Computed values

Q: What does r2SCAN+D3(BJ) give for rhombohedral As4Se3 (tetraarsenic triselenide) (R-3m) (at 3 GPa)?
A: The lowest ω_opt(Γ) (< 0 if imaginary) is 37.76 cm-1.

Task: estimate the PBEsol result for CaZn2As2 (P-3m1) (-3% biaxial strain in the (0001) plane).
Answer: lowest ω_opt(Γ) (< 0 if imaginary) 71.91 cm-1, directionally averaged lattice thermal conductivity κ_L at 300 K 5.154 W/(m·K), in-plane (⊥ c) lattice thermal conductivity at 300 K 5.856 W/(m·K), κ_ph ∥ c at 300 K 3.750 W/(m·K) and κ_l,avg (300 K, no isotope scattering) 5.208 W/(m·K)

Task: estimate the PBEsol result for trigonal AlGe2InSr (P3m1) (remark: without LO-TO splitting).
Answer: ω_max(Γ) 261 cm-1

Task: estimate the PET-MAD-S 1.6 (machine-learned potential) result for rhombohedral BaF6W (R-3m).
Answer: heat of formation -3.2 eV/atom

Q: What does rVV10 give for TiNb3S5Se3 (P3m1)?
A: The bulk modulus K is 44 GPa.

Task: estimate the HSE06 result for tetragonal Ag3InSb2 (I4/mmm).
Answer: calculated band gap 0.0 eV

Q: What does HSE06 give for tetragonal Cr2In (I4/mmm)?
A: The Θ_D (elastic) is 491.6 K.

Q: What does HSE06 give for rhombohedral AgI6InNaY (R3) (+2% biaxial strain in the (0001) plane)?
A: The average volume per atom is 41 Å^3/atom.

Task: estimate the r²SCAN result for tetragonal AuMnRhTa (I-4m2) (on the lattice of TaRhNiMn).
Answer: electronic density of states near the Fermi level (within about 0.4 eV) 0.514 states/eV per atom, highest Γ-point phonon frequency of the simulation cell 274.6 cm-1 and largest local spin magnetic moment μ_spin 3.457 μ_B

Task: estimate the PBEsol result for cubic AlMnNiRu (F-43m) (+1.5% uniaxial strain along [001]).
Answer: net magnetic moment μ 1.0 μ_B/atom

Task: estimate the mBEEF result for orthorhombic Fe2Mn (Cmcm) (+2.4% biaxial strain in the (100) plane).
Answer: electronic density of states near the Fermi level (within about 0.2 eV) 1.240 states/eV per atom

Q: What does WC give for Mg3GaC (Pm-3m)?
A: The electronic density of states near the Fermi level (within about 0.2 eV) is 0.341 states/eV per atom.